Simulation summary

crystal	symmetry	case	theory	result
AlFeRu2 (100) surface	No. 225	terminated by 2 Ru over FeAl and, on the other side, terminated by FeAl over 2 Ru	r²SCAN	mean surface energy γ 2.94 J m-2; mean direction-averaged surface stress (tensile positive) 1.0 N/m
Cd4Te3Se	R3m	(10-116) surface, ending in Cd4Te3Se over Cd4Te3Se	r²SCAN+rVV10	mean surface energy γ 0.38 J m-2; mean direction-averaged surface stress (tensile positive) 0.3 N/m
ordered Cd0.8Zn0.2Se (01-120) surface	No. 160	terminated by Cd4ZnSe5 over Cd4ZnSe5	r²SCAN+rVV10	mean surface energy γ 0.47 J m-2; mean direction-averaged surface stress (tensile positive) 0.3 N/m
Ta4C3 (01-12) surface	No. 160	terminated by C over Ta and, on the other side, terminated by Ta over Ta and 2 C	r²SCAN	mean surface energy γ 2.92 J m-2; mean direction-averaged surface stress (tensile positive) 2.5 N/m
AlPd5Si (100) surface	No. 123	terminated by Pd3Si over Pd2Al and, on the other side, terminated by Pd2Al over Pd3Si	r²SCAN	mean surface energy γ 1.63 J m-2; mean direction-averaged surface stress (tensile positive) 1.7 N/m
α-Ta5Si3 (110) surface	No. 140	terminated by 2 Ta over Si and, on the other side, terminated by Ta2Si2 over 2 Ta	r²SCAN	mean surface energy γ 2.85 J m-2; mean direction-averaged surface stress (tensile positive) 2.9 N/m
Ca10Al6Ge9	R-3m	(10-11) surface, ending in half a plane of Al over Ca2Al2 and, on the other side, ending in half a plane of Al over 2 Ca	r²SCAN	mean surface energy γ 0.90 J m-2; mean direction-averaged surface stress (tensile positive) 0.5 N/m
RuFe3Sr4O12 (110) surface	No. 123	terminated by Fe3RuO8 over Sr4O4 and, on the other side, terminated by Sr4O4 over Fe3RuO8	r²SCAN	mean surface energy γ 1.21 J m-2; mean direction-averaged surface stress (tensile positive) 2.6 N/m
HfVO4	I41md	(310) surface, ending in 2 O over O, O, HfV and 2 O and, on the other side, ending in O over O and HfV	r²SCAN+U	mean surface energy γ 0.83 J m-2; filled surface-state level above Ev 0.46 eV; mean direction-averaged surface stress (tensile positive) 0.6 N/m
Heusler SnTiRu2 (100) surface	-	terminated by 2 Ru over TiSn and, on the other side, terminated by TiSn over 2 Ru	r²SCAN	mean surface energy γ 2.77 J m-2; mean direction-averaged surface stress (tensile positive) 3.3 N/m
Fe3Zr2Si (0001) surface	No. 194	terminated by Si over Zr and, on the other side, terminated by Zr over 3 Fe	r²SCAN	mean surface energy γ 2.51 J m-2; mean direction-averaged surface stress (tensile positive) 3.4 N/m
CuIn2AsSe2	I-4m2	(103) surface, ending in Se over As, Se and CuIn2 and, on the other side, ending in CuIn2 over Se	r²SCAN+rVV10	mean surface energy γ 0.83 J m-2; mean direction-averaged surface stress (tensile positive) 0.8 N/m
Al2CoFe (101) surface	No. 139	terminated by Fe over Al and, on the other side, terminated by Al over Co	r²SCAN	mean surface energy γ 2.62 J m-2; mean direction-averaged surface stress (tensile positive) 1.3 N/m
InPd2Sr5 (110) surface	No. 140	terminated by Sr4Pd2 over Pd and, on the other side, terminated by Pd over 2 Sr	r²SCAN	mean surface energy γ 0.68 J m-2; mean direction-averaged surface stress (tensile positive) 0.1 N/m
BiPbPd2 (11-1) surface	No. 8	terminated by Pb over Pd and, on the other side, terminated by PdBi over Pd	r²SCAN	mean surface energy γ 0.72 J m-2; mean direction-averaged surface stress (tensile positive) 0.9 N/m
orthorhombic CdKF3 (010) surface	-	terminated by KF over F and, on the other side, terminated by F over Cd	r²SCAN	mean surface energy γ 0.47 J m-2; lowest empty surface level below the bottom of the conduction band 0.29 eV; mean direction-averaged surface stress (tensile positive) 0.5 N/m
Heusler AlTaCo2 (111) surface	-	terminated by Al over Co and, on the other side, terminated by Co over Ta	r²SCAN	mean surface energy γ 3.03 J m-2; mean direction-averaged surface stress (tensile positive) 1.6 N/m
luzonite-type In0.25Ga0.75P (110) surface	No. 215	terminated by P over 2 Ga and, on the other side, terminated by InGaP2 over P	r²SCAN	mean surface energy γ 0.83 J m-2; lowest empty surface level below the bottom of the conduction band 0.28 eV; mean direction-averaged surface stress (tensile positive) 0.6 N/m
Ca3Ag2Al7	R-3m	(10-11) surface, ending in Ca over Al and, on the other side, ending in Al over Ca	r²SCAN	mean surface energy γ 1.01 J m-2; mean direction-averaged surface stress (tensile positive) 1.0 N/m
T2-phase Ta5GeB2 (101) surface	-	terminated by Ta over Ge and, on the other side, terminated by B over Ta	r²SCAN	mean surface energy γ 3.28 J m-2; mean direction-averaged surface stress (tensile positive) 3.0 N/m
Ba2MnIr3O12	R-3m	(0001) surface, ending in Mn over Ba and, on the other side, ending in Ba over 3 O	r²SCAN	mean surface energy γ 1.04 J m-2; mean direction-averaged surface stress (tensile positive) -1.8 N/m
AlLa (001) surface	No. 63	terminated by La2Al over Al and, on the other side, terminated by Al over La2Al	r²SCAN	mean surface energy γ 1.04 J m-2; mean direction-averaged surface stress (tensile positive) 0.6 N/m
GaCo6Mn5 (010) surface	No. 65	terminated by Mn2Co2 over Mn2Co2 and, on the other side, terminated by MnCo2Ga over Mn2Co2	r²SCAN	mean surface energy γ 2.18 J m-2; mean direction-averaged surface stress (tensile positive) -0.9 N/m
Al10Fe2Ce (110) surface	No. 63	terminated by 2 Al over Al and, on the other side, terminated by 3 Al over 2 Al	r²SCAN	mean surface energy γ 1.50 J m-2; mean direction-averaged surface stress (tensile positive) 1.5 N/m